DFT results

* Fe4Zn [Fmmm]: r2SCAN bulk modulus 152 GPa
* CsHg [P-1]: r2SCAN states at the Fermi level 0.73 per eV per atom